Simulation summary

[r²SCAN+rVV10] amorphous SiO2 surface with an OH density of 4.1 nm⁻², reaction O-H* + HfCpCl3 → O-HfCl3* + CpH (HfCpCl3 = trichloro(cyclopentadienyl)hafnium) at a full inhibitor layer of (dimethylamino)trimethylsilane (bound by SiMe3(NMe2) + H* → SiC3H9* + C2H7N; 2.8 per nm²), simulation cell cross-section 1.45 nm² (remark: one patch of a glass that a learned potential made; the slab has a lower form): length of the reacting H–C bond in the transition-state structure = 1.30 Å, length of the reacting Hf–O bond in the transition-state structure = 2.17 Å, length of the reacting O–H bond in the transition-state structure = 1.41 Å, minimum reacting Hf-C separation at the transition state among 5 = 2.51 Å, longest of 5 reacting Hf–C distances in the TS geometry = 2.64 Å
[r²SCAN+rVV10] amorphous Al2O3 with 7.2 OH per nm², reaction O-H* + Mo(MeCp)(CO)2(NO) → O-Mo(CO)2(NO)* + MeCpH (Mo(MeCp)(CO)2(NO) = dicarbonyl(methylcyclopentadienyl)(nitrosyl)molybdenum) at a full inhibitor layer of bis(dimethylamino)dimethylsilane (bound by SiMe2(NMe2)2 + H* → SiC4H12N* + C2H7N; 1.8 per nm²), less one molecule per cell,, 1.11 nm² cell (remark: one patch of a glass that a learned potential made; the slab has a lower form): length of the reacting H–C bond in the transition-state structure = 1.24 Å, length of the reacting Mo–O bond in the transition-state structure = 2.06 Å, length of the reacting O–H bond in the transition-state structure = 1.42 Å, minimum reacting Mo-C separation at the transition state among 5 = 2.46 Å, longest of 5 reacting Mo–C distances in the TS geometry = 3.13 Å